DFT results

Within PBEsol on r²SCAN+rVV10 geometries, rutile TiO$_{2}$ with 1 Ti replaced by Pb and 1 oxygen vacancy in a supercell of 8 formula units (lowest in energy of the arrangements tried, relaxed to σ$_{ij}$ = 0, Cm space group, indexed on the ideal rutile cell with a ≤ b) (remark: not checked against measurements; the rutile cell is partly reconstructed) is found to have an a-axis Born effective charge averaged over the Pb atoms of 3.91 e, a site-averaged b-axis Born effective charge of lead of 3.91 e, a mean Born effective charge Z*$_{cc}$ of Pb of 3.03 e, an a-axis Born effective charge averaged over the Ti atoms of 5.53 e, a site-averaged b-axis Born effective charge of titanium of 5.53 e and a mean Born effective charge Z*$_{cc}$ of Ti of 6.36 e.